Computed values

Calculations on Ga on Al's site near the interface of amorphous Al2O3 on amorphous InGa3Zn2O8 (0.3 Å into the amorphous Al2O3 from interface 2, at a site bonded to 4 O) with HISS (remark: one site in one model; involves a charge at which the stack's own anions bond to each other; the same calculation in HSE06 missed its lab check) yield a thermodynamic charge-state transition energy (+2/0) measured from the valence band top of amorphous InGa3Zn2O8 of 1.60 eV.

Calculations on C on O's site near the interface of amorphous HfO2 on amorphous InGa3Zn2O8 (6.8 Å into the amorphous InGa3Zn2O8 from interface 2) with HISS (remark: one site in one model; one charge is only metastable; the glass itself may hold the carrier; the defect moves or rebonds away from this site; includes a wider rearrangement of the stack; an unsure charge correction; its depth differs with its charge; the same calculation in HSE06 missed its lab check) yield a thermodynamic charge-state transition energy (+6/+4) measured from the valence band top of amorphous InGa3Zn2O8 of 4.02 eV.